DFT results

## IrMn (P4/mmm)
SCAN results
electronic density of states near the Fermi level (within about 0.4 eV): 0.976 states/eV per atom
maximum local spin moment: 2.979 μB

## Ru2CoNiSi8 (P2/m)
LAK results
electronic density of states near the Fermi level (within about 0.4 eV): 0.360 states/eV per atom